First-principles data

With r2SCAN, we obtain for trigonal Cs2SnAs2O6 (P-3m1, no. 164) an electron occupation of the 5p subshell per cesium atom of 5.9, an occupied Cs 5p band center relative to the valence band maximum of -7.53 eV, an electron occupation of the 5s subshell per tin atom of 0.7, an occupied Sn 5s band center relative to the valence band maximum of -7.04 eV, an electron occupation of the 5p subshell per tin atom of 0.9 and an occupied Sn 5p band center relative to the valence band maximum of -4.59 eV.
With r2SCAN shifted to the HSE06 gap, we obtain for orthorhombic chromium thorium nitride (CrTh3N6) (Cmc21, no. 36) a refractive index along the a axis at 589 nm of 2.94, a refractive index n along [010] at λ = 589 nm of 2.96 and a refractive index at 589 nm for light polarized along c of 3.11.
With r2SCAN, we obtain for tetragonal scandium hafnium rhodium silicide (Sc2HfRh5Si2) (P4/mbm, no. 127) an unscreened plasma energy of the conduction electrons of 4.24 eV, a lowest principal unscreened plasma frequency of 1.57 eV, a lowest plasmon frequency of 18.40 eV, an α_s (opaque sample) of 45 %, a luminous transmittance of a 10 nm thick film of 30 % and a spectral extent of optical hyperbolicity of 0.00 eV.
Calculations on HfTiN (P3m1) with r2SCAN yield a NN Ti–N separation of 2.13 Å and a NN Hf–N separation of 2.23 Å.
With r2SCAN, we obtain for tetragonal hafnium ruthenium boride (Hf3Ru5B2) (P4/mbm, no. 127) a volume-normalized absorption cross section of a small nanosphere in water (400–700 nm) of 7.2 μm²/μm³ and a volume-normalized absorption cross section of a small nanosphere in water (700–1350 nm) of 5.7 μm²/μm³.
With r2SCAN, we obtain for orthorhombic iron cobalt boride (FeCoB2) (Pmn21, no. 31) an imaginary part of the interband dielectric function at 0.5 eV of 34, an imaginary part of the interband dielectric function at 0.75 eV of 40, an imaginary part of the interband dielectric function at 1 eV of 37, an imaginary part of the interband dielectric function at 1.25 eV of 36, an imaginary part of the interband dielectric function at 1.5 eV of 33 and an imaginary part of the interband dielectric function at 2 eV of 23.
With r2SCAN, we obtain for SrAu6Ge2 (P4/mmm) a stiffness matrix element C11 of 135 GPa, a stiffness matrix element C12 of 52.8 GPa, a stiffness matrix element C13 of 92.1 GPa, a stiffness matrix element C33 of 136 GPa, a stiffness matrix element C44 of 34.3 GPa and a stiffness matrix element C66 of 5.1 GPa.
Calculations on orthorhombic zirconium niobium arsenide (ZrNb2As) (Cmcm, no. 63) with r2SCAN yield a stiffness matrix element C11 of 251 GPa, a stiffness matrix element C12 of 107 GPa, a stiffness matrix element C13 of 118 GPa, a stiffness matrix element C22 of 267 GPa, a stiffness matrix element C23 of 105 GPa and a stiffness matrix element C33 of 285 GPa.
Calculations on monoclinic lithium zirconium fluoride (Li2ZrF6) (C2/c, no. 15) with HSE06 yield a theoretical minimum direct band gap of 7.96 eV and a theoretical E_g (with SOC) of 7.96 eV.
Calculations on rhombohedral intermetallic Zr3VCo8 (R3m, no. 160) with r2SCAN yield a mean Zr Bader volume of 13.5 Å^3, a mean V Bader volume of 12.1 Å^3 and a mean Co Bader volume of 13.6 Å^3.
Calculations on trigonal hafnium titanium carbide (Hf2TiC3) (P-3m1, no. 164) with r2SCAN yield an electron occupation of the 5d subshell per hafnium atom of 2.8, an electron occupation of the 3d subshell per titanium atom of 2.6, a mean energy of the filled titanium 3d states measured from the Fermi level of -2.83 eV, an electron occupation of the 2p subshell per carbon atom of 3.3 and a mean energy of the filled carbon 2p states measured from the Fermi level of -2.89 eV.
Calculations on BaCa2Pt7B2 (R-3m) with r2SCAN yield a density of states at the Fermi level of 0.23 per eV per atom.
With r2SCAN, we obtain for Mn5Sn (Cmmm) a total DOS at the Fermi energy calculated with SOC of 0.48 per eV per atom.
With r2SCAN+rVV10, we obtain for rhombohedral actinium magnesium phosphide (AcMg3P3) (R-3, no. 148) a m_n* parallel to the (001) plane of 0.37 m₀ and an electron effective mass along the c axis of 3.4 m₀.
Calculations on trigonal indium tungsten oxide (In2WO4) (P-3m1, no. 164) with r2SCAN+U shifted to the HSE06 gap yield an optical absorption edge at 1 μm⁻¹ (direct transitions only) of 3.24 eV, a theoretical energy difference ΔE (absorption onset minus band gap) of 0.50 eV, an optical absorption edge at 10 μm⁻¹ (direct transitions only) of 3.26 eV, a direct-transition absorption coefficient α(589 nm) of 0.00 per μm and an ideal solar conversion efficiency of a 0.5 micron thick PV cell without phonon-assisted absorption of 2.1 %.
With r2SCAN+U+rVV10, we obtain for monoclinic chromium oxide (Cr3O8) (C2/m, no. 12) a NN Cr–O separation of 1.56 Å.
With r2SCAN, we obtain for tetragonal calcium copper phosphide (CaCuP) (I41md, no. 109) an unscreened plasma energy of the conduction electrons of 1.82 eV, a lowest principal unscreened plasma frequency of 1.62 eV, a lowest plasmon frequency of 0.54 eV, an onset of interband transitions of 1.38 eV, a width of the transparency window above the plasmon of 0.83 eV and an α_s (opaque sample) of 62 %.
With r2SCAN, we obtain for rhombohedral Cu3Cr8GeS16 (R3m, no. 160) an E_form of -0.9 eV atom⁻¹.
Calculations on NaPbIn2I6 (R3) with r2SCAN+rVV10 yield a NN In–I separation of 3.13 Å, a NN Na–I separation of 3.18 Å and a NN Pb–I separation of 3.20 Å.
Calculations on Cs2Ag2ZrSe2S2 (C2) with HSE06 yield a theoretical E_g of 2.9 eV.
With r2SCAN+rVV10, we obtain for triclinic C10H10BrClN2OS (P-1, no. 2) a mean C Bader volume of 9.4 Å^3, a mean H Bader volume of 5.3 Å^3, a mean O Bader volume of 17.2 Å^3, a mean N Bader volume of 13.9 Å^3, a mean S Bader volume of 28.5 Å^3 and a mean Br Bader volume of 36.1 Å^3.
Calculations on rhombohedral barium hafnium antimonide (BaHfSb2) (R-3m, no. 166) with r2SCAN+rVV10 yield a bulk modulus B_0 of 56 GPa.
Calculations on Hf2ZrNi2Pt2As4 (Pm) with r2SCAN yield a NN Ni–As separation of 2.35 Å, a NN Pt–As separation of 2.46 Å, a NN Hf–As separation of 2.61 Å, a NN Zr–As separation of 2.72 Å and a NN Hf–Ni separation of 2.74 Å.
With r2SCAN, we obtain for monoclinic sodium chromium plutonium sulfide (Na3Cr2PuS6) (C2/m, no. 12) an average electron effective mass of 1.50 m₀.
With r2SCAN, we obtain for cubic vanadium nickel germanide (V6NiGe) (Pm-3, no. 200) an E_form of -0.2 eV atom⁻¹.
Calculations on breathing pyrochlore LiGaCr4S8 with r2SCAN yield an energy offset ΔE to the next same-spin valence band of 0.00 eV.
Calculations on orthorhombic rubidium calcium gallium oxide (RbCa2GaO4) (Cmcm, no. 63) with r2SCAN yield a V/N of 15 A^3/atom.
With r2SCAN, we obtain for Zr5CuIn4 (P4/mmm) a NN Zr–Cu separation of 2.84 Å, a shortest In–In bond length of 3.13 Å, a NN Zr–In separation of 3.13 Å and a shortest Zr–Zr bond length of 3.13 Å.
With r2SCAN, we obtain for orthorhombic intermetallic Sr2IrAuAl4 (Amm2, no. 38) (remark: metallic, and in good metals electrons carry most of the heat) a Pugh's ductility index (B/G) of 1.63, a P-wave velocity V_P of 4.23 km s⁻¹, a transverse acoustic velocity of 2.46 km s⁻¹, an average sound velocity of 2.73 km s⁻¹, a Debye temperature of 287 K and a κ_ph,min of 0.64 W m-1 K-1.
With r2SCAN, we obtain for Ni2FeGa (P4/mmm) an electric field gradient V_zz at Ga of 1.64 ×10²¹ V/m², a η of the EFG at Ga of 0.00, a Ga NQCC (absolute value) of 6.79 MHz and a highest NQR transition frequency for Ga of 3.40 MHz.
Calculations on MgHfZnSn (Pmmm) with r2SCAN yield a stiffness matrix element C44 of 57.7 GPa, a stiffness matrix element C55 of 57.4 GPa and a stiffness matrix element C66 of 62.7 GPa.
Calculations on monoclinic AcZnSbO5 (C2/c, no. 15) with r2SCAN yield an energy separation between the two highest valence bands of 0.03 eV.